SnPbLi₂I₆ (R3) / r²SCAN+rVV10 / I 5p orbital occupancy per atom 5.4 / occupied I 5p band centre relative to the VBM -1.99 eV
RbCsAs (Pmma) / r²SCAN+rVV10 / net spin moment 0.11 μB/atom
CdKCsCl₄ (P2₁/m) / r²SCAN+rVV10 / computed minimum direct energy gap 4.44 eV
Tl2LaPrS4 (P2/m) / r²SCAN+rVV10 (remark: 4f levels left out) / computed energy band gap 1.94 eV